First-principles data

When an InZnAgTe3(100) slab (space group C2221) is calculated with r2SCAN+rVV10, the surface energy is 0.45 J/m². When V6Ta3C6O (space group P-31m) (no spin) is calculated with DFT (r2SCAN), the density is 9.17 g/cm³, the cohesive energy is 7.00 eV/atom and the states at Fermi level is 0.46 per eV per atom. We ran DFT (r2SCAN) on IrLaGe (space group I41md) and found that its surface energy of the lowest termination of the easiest face is 0.97 J/m². We ran r2SCAN+rVV10, against HSE06's band edges on the point defect K(Mg) in ordered Mg0.75Cd0.25Se (space group P-43m) and found that its defect's acceptor level, above the valence-band top is 1.23 eV and its defect's deepest level, from the nearer band edge is 1.23 eV. We ran DFT (r2SCAN) on Sn6GeO8 (space group F-43m) and found that its shear modulus is 19 GPa and its Young's modulus is 49 GPa. We ran DFT (r2SCAN) on an Y4As3(0001) slab (space group R-3m) (remark: on (0001), next to Y) and found that its barrier to splitting gaseous CH4 in r2SCAN is 0.839 eV, its energy of CH4's fragments side by side in r2SCAN is -1.45 eV and its transition-state energy for splitting CH4 in r2SCAN is 0.84 eV. When the point defect v(S)^{×} in Zr3Ba2S8 (space group C2/m) (S-rich) is calculated with r2SCAN+rVV10, the defect formation energy is 3.66 eV. We ran DFT (r2SCAN) on LiLaW2O8 (space group P-1) and found that its volume is 13.3 Å³ per atom. We ran DFT (r2SCAN) on CuNi3O (space group Pm-3m) and found that its largest atomic moment is 0.36 μB, its magnetisation is 0.00 T, its size of the spin polarisation at Fermi level is 0.00 % and its lead of parallel spins over the best other order is -6 meV per magnetic atom. We ran DFT (r2SCAN) on a Co2NbY2(001) slab (space group Immm) and found that its surface energy is 1.47 J/m². We ran hybrid DFT (HSE06) on TiCa2O4 (space group Pbam) and found that its calculated least direct gap is 4.34 eV. We ran r2SCAN+rVV10, harmonic on Cu16Cd8Sn7SiTe32 (space group I-42m) and found that its lowest optical phonon at Γ (negative if imaginary) by r2SCAN is 33 cm⁻¹, its highest phonon at Γ without the LO shift by r2SCAN is 338 cm⁻¹, its most imaginary phonon (negative, or 0 if there is none) by r2SCAN is 0 cm⁻¹, its top of the phonon spectrum by r2SCAN is 338 cm⁻¹, its mean phonon frequency by r2SCAN is 118 cm⁻¹ and its ratio of the lowest phonon gap's upper edge to its lower (1 if there is no gap) by r2SCAN is 1.61. When InSr3P3 (space group Pnma) is calculated with hybrid DFT (HSE06), the calculated band gap is 1.43 eV. We ran the study of a defect (r2SCAN, against HSE06's band edges) on Ru on Cu's site in Cu3PSe2S2 (space group Pmn21) and found that its defect's formation energy in mid-gap, under the growth that favours it is 3.03 eV and its defect's formation energy in mid-gap on its cheapest site, under the growth that favours it is 3.03 eV. We ran DFT (r2SCAN) on Y7FeAl24O48 (space group C2) and found that its bulk modulus is 167 GPa. We ran DFT (r2SCAN) on Ir6Al19 (space group C2/m) and found that its net moment is 0.00 μB per atom. When Bi3Hf4Te (space group P-6m2) is calculated with r2SCAN+rVV10, the calculated band gap is 0.00 eV. We ran hybrid DFT (HSE06) on GaAcN (space group R-3m) and found that its calculated band gap is 0.00 eV. When a TaTiC(10-13) slab (space group P3m1) is calculated with DFT (r2SCAN), the surface energy is 2.50 J/m². We ran DFT (r2SCAN) on Fe3Al2Ge (space group P63/mmc) and found that its volume is 13.1 Å³ per atom. We ran DFT (r2SCAN) on a Ga24GeSi5O48(10-1) slab (space group P2/m) and found that its surface energy is 0.92 J/m². We ran DFT (r2SCAN) on Ba3Nb5O15 (space group P4/mbm) and found that its net moment is 0.00 μB per atom. When Tl2MnTh6 (space group P-62m) is calculated with DFT (r2SCAN), the largest atomic moment is 2.91 μB, the magnetisation is 0.00 T, the size of the spin polarisation at Fermi level is 0.00 % and the lead of parallel spins over the best other order is -11 meV per magnetic atom. We ran DFT (r2SCAN) on Ba24Pt3Ti20O72C (space group P3m1) and found that its energy of formation is -3.14 eV per atom. We ran DFT (r2SCAN) on a Fe5Sr5O14(010) slab (space group Pmmm) and found that its surface energy is 1.11 J/m². When a Fe3C-type Pt3Si(110) slab is calculated with DFT (PBEsol), the work function is 5.41 eV. We ran r2SCAN+rVV10 on In5As3Se3 (space group Pmm2) and found that its flatness of the equilibrium shape is 1. We ran DFT (r2SCAN) on a C14 Laves phase Zn2Mg(0001) slab and found that its surface energy is 1.01 J/m². When In15CrSb8P8 (space group C2) is calculated with r2SCAN+rVV10 (remark: the magnetic order is undecided), the net moment is 0.09 μB per atom. We ran G0W0@r2SCAN (with r2SCAN's spin-orbit coupling added) on BaS3 (space group P-421m) and found that its calculated least direct gap by G0W0 with spin-orbit coupling is 3.04 eV and its calculated excess of the least direct gap over the band gap by G0W0 with spin-orbit coupling is 0.03 eV. When Al5CuW2 (space group P4/mmm) is calculated with DFT (r2SCAN), the density is 8.15 g/cm³, the energy above competing phases is 30 meV/atom, the cohesive energy is 4.90 eV/atom and the states at Fermi level is 0.09 per eV per atom. When the (010) surface of Mn2Pt5Zn (space group Pbam) is calculated with DFT (r2SCAN), the surface energy is 1.98 J/m².